DFT results

La3VO5(OH)3 [P21/m]
functional: r²SCAN+U
m*_h,b: 13 m0

BiCdCl [Cm]
functional: r²SCAN+rVV10
hole effective mass at 15 degrees from the crystallographic a direction: 0.26 m0
m*_h,b: 1.6 m0
hole effective mass at 15° from the c* axis: 2.8 m0

CsSrNdBr6 [P-31c]
functional: r²SCAN+rVV10
m_h* (ab plane): 11 m0
hole effective mass along the c axis: 2.2 m0

LiAgNiF4 [Imma]
functional: r²SCAN+U
hole effective mass along the a axis: 17 m0
m*_h,b: 21 m0
hole effective mass along the c axis: 28 m0

Pr2ZnPdO6 [P21/c]
functional: r2SCAN
m_h at 15° to the (100) plane normal: 2.3 m0
m*_h,b: 2.7 m0
effective mass of holes at 15° to the c-axis: 3.5 m0

BaMg2P2 [Fddd]
functional: r²SCAN+rVV10
hole effective mass along the a axis: 0.40 m0
hole effective mass along the c axis: 0.45 m0
m*_h,b: 2.1 m0

Rb2RuBr4F2 [C2/m]
functional: r²SCAN+rVV10
m*_h,b: 1.7 m0
hole effective mass along the c axis: 2.0 m0

GdTeCl [P4/nmm]
functional: r²SCAN+rVV10
m_h* (ab plane): 0.36 m0
hole effective mass along the c axis: 2.8 m0

H2TeCl6 [C2/c]
functional: r²SCAN+rVV10
hole effective mass at 9° from the c* axis: 2.1 m0
hole effective mass at 9 degrees from the crystallographic a direction: 2.6 m0
m*_h,b: 4.0 m0

SnMoF6 [C2/m]
functional: r²SCAN+U
m_h at 4° to the (100) plane normal: 1.6 m0
m*_h,b: 4.6 m0
effective mass of holes at 4° to the c-axis: 4.8 m0

Pr6N3S4Br [Pnma]
functional: r2SCAN
m*_h,b: 0.72 m0
hole effective mass along the a axis: 5.8 m0

ZrPoO [P4/nmm]
functional: r²SCAN+rVV10
m_h* (ab plane): 0.30 m0
hole effective mass along the c axis: 1.6 m0

Al2Mo3O12 [Pbcn]
functional: r2SCAN
m*_h,b: 3.8 m0
hole effective mass along the c axis: 4.1 m0
hole effective mass along the a axis: 7.0 m0

CaPbGeO5 [C2/c]
functional: r2SCAN
hole effective mass at 20 degrees from the crystallographic a direction: 1.0 m0
hole effective mass at 20° from the c* axis: 2.7 m0
m*_h,b: 19 m0

Fr2SnCl4 [I4/mmm]
functional: r²SCAN+rVV10
m_h* (ab plane): 0.14 m0

C15H10ClFO3S [P-1]
functional: r²SCAN+rVV10
hole effective mass along the a axis: 1.9 m0
hole mass 16° off the (010) normal: 38 m0

Mg3(SO4)2(OH)2 [P43212]
functional: r2SCAN
m_h* (ab plane): 4.4 m0
hole effective mass along the c axis: 13 m0

PrAsO4 [I41/a]
functional: r2SCAN
m_h* (ab plane): 5.2 m0
hole effective mass along the c axis: 6.6 m0

C4H10ClN [Pnma]
functional: r²SCAN+rVV10
hole effective mass along the a axis: 3.3 m0
m*_h,b: 7.2 m0
hole effective mass along the c axis: 7.4 m0

SrCrTeO6 [P312]
functional: r2SCAN
m_h* (ab plane): 39 m0
hole effective mass along the c axis: 49 m0

CeFe2Cl8 [C2/m]
functional: r²SCAN+U+rVV10
hole effective mass along the c axis: 5.5 m0
m*_h,b: 29 m0

C11H14N4O7 [P-1]
functional: r²SCAN+rVV10
hole effective mass along the a axis: 2.8 m0

BaSmCuTeSe2 [Cmcm]
functional: r²SCAN+rVV10
hole effective mass along the a axis: 0.24 m0
hole effective mass along the c axis: 0.87 m0
m*_h,b: 2.2 m0

Rb4AtBr3 [Cmmm]
functional: r²SCAN+rVV10
hole effective mass along the c axis: 0.77 m0
hole effective mass along the a axis: 40 m0

Ta2OTe4Br10 [P-1]
functional: r²SCAN+rVV10
hole effective mass at 10° from the c* axis: 0.94 m0
m_h at 8° to the (100) plane normal: 3.2 m0
m*_h,b: 11 m0

C13H9NO3 [P-1]
functional: r²SCAN+rVV10
m*_h,b: 3.8 m0

BaSr4Au2O8 [I4/mmm]
functional: r2SCAN
m_h* (ab plane): 1.4 m0
hole effective mass along the c axis: 3.5 m0

CsSr2GaO4 [Cmcm]
functional: r2SCAN
hole effective mass along the a axis: 2.6 m0
hole effective mass along the c axis: 4.8 m0
m*_h,b: 18 m0

PuF4 [Fmmm]
functional: r²SCAN+rVV10
m*_h,b: 3.0 m0
hole effective mass along the c axis: 39 m0

C4H10N2O [P21/c]
functional: r²SCAN+rVV10
hole effective mass at 2 degrees from the crystallographic a direction: 12 m0
m*_h,b: 30 m0

BaHgCdBr6 [P312]
functional: r²SCAN+rVV10
m_h* (ab plane): 3.1 m0
hole effective mass along the c axis: 4.7 m0

InSnVCl6 [P312]
functional: r²SCAN+U+rVV10
m_h* (ab plane): 3.3 m0
hole effective mass along the c axis: 1.5 m0